Ti diffusion along the Σ5 (210)[001] symmetric tilt grain boundary in fcc Cu
functional: GGA-PBEsol
remark: the same calculation in r2SCAN missed its lab check
ΔE for moving the solute from its most stable bulk Cu site to the segregation site (negative = downhill): -0.40 eV